- amorphous indium-gallium oxide (1:1 In:Ga), O atom (bonded to 2 In and 2 Ga; 2.65 Å from the defect) at an O vacancy holding one H (charge -1; as H on metal; the missing O was bonded to 1 In and 2 Ga; nearest metals Ga at 2.0 Å, Ga at 2.2 Å, In at 2.3 Å, In at 2.8 Å and In at 3.5 Å): HSE06 on r²SCAN geometries (remark: such values missed their lab check; a learned potential made the glass; metals trap two of the electrons, and in HSE06 such forms are almost never as stable as charge +1; includes a lasting rearrangement of the glass) oxygen-17 quadrupolar coupling C_Q 3.37 MHz
- O(2×1)/W(110) with threefold-hollow adsorption at θ_O = 0.5, O atom (in ClMoO2; bonded to Mo, and to W of the surface; one of 2 alike) of the adsorbed product of the step MoO2Cl2 → MoO2Cl* + Cl*, at a coverage of 0.88/nm²: RPBE ΔSCF on r²SCAN+rVV10 geometries (remark: not checked against measurements; the product may have lower forms) ΔBE(O 1s) vs. O bonded to Mo in MoO2Cl2(g) (adsorbate-free surface work function Φ added) -3.29 eV
- atomic N adsorbed on hydroxylated α-Al2O3(0001), with 5.1 terminal OH and 5.1 bridging OH per nm², coverage 0.73 per nm², reacted: NH (with H from the surface, on Al and O): r²SCAN+rVV10 (remark: not checked against measurements; other products may be lower) energy of reactive adsorption from the gas phase, negative for exothermic adsorption -1.67 eV
- Ru(Me-amd)2(CO)2 adsorbed on Al-terminated RuAl(100) precovered with 4.3 C2H5 per nm², 1.61 nm² cell, Me-amd: N,N'-dimethylacetamidinate: rev-vdW-DF2 (remark: this method missed its lab check on clean surfaces) adsorption energy ΔE_ads (exothermic negative) -0.93 eV
- amorphous indium-zinc oxide (2:1 In:Zn), In atom (bonded to 6 O and 1 H; to 6 O without the defect; 2.01 Å from the defect) at interstitial H (charge -1; as H on metal; nearest metals Zn at 1.9 Å, In at 2.0 Å, Zn at 2.1 Å, Zn at 2.8 Å and In at 3.3 Å): LAK on r²SCAN geometries (remark: such values missed their lab check, which had only other elements; a learned potential made the glass; usually not the lowest form at this charge; the sign means little, as η is near 1) C_Q (e²qQ/h) of ¹¹⁵In 107 MHz
- the reaction CH3CHCH2* → CH3CCH2* + H* on Al/Cu-terminated θ-CuAl2(101): rev-vdW-DF2 (remark: not checked against measurements) energy change of the surface reaction, each species adsorbed on its own -0.13 eV
- cubic BAs, Co_{i} diffusion, path: the lowest for long-range travel, charge +1: DFT-PBEsol (remark: not checked against measurements) migration energy 1.77 eV, migration volume ΔVm = ∂Em/∂P 3.3 Å³, dE_m/dε for in-plane biaxial strain, (001) plane (ε > 0 in tension, min. over orientations) -68 meV/%, strain derivative of the migration barrier for biaxial strain in the (001) plane (tensile positive), maximum over orientations -31 meV/%, min. dE_m/dε over orientations (uniaxial stress ∥ [110], tensile ε > 0) -42 meV/%, largest (most positive) strain coefficient of the migration energy among orientations, under uniaxial tension along [110] 12 meV/%
- β-Si3N4(0001) with surface densities of 6.0 nm⁻² for NH2 and 6.0 nm⁻² for NH, band of the antisymmetric N-H stretch of weakly hydrogen-bonded NH2 bonded to Si (2 modes per cell) at the reacting site after the step N-H* + Mo(NtBu)2(NMe2)2 → N-Mo(NtBu)2(NMe2)* + HNMe2, computational cell 1.5 nm² in area: rev-vdW-DF2 (remark: not checked against measurements; the product may have lower forms) IR band intensity per simulation cell (electric field along the surface normal) 19 km/mol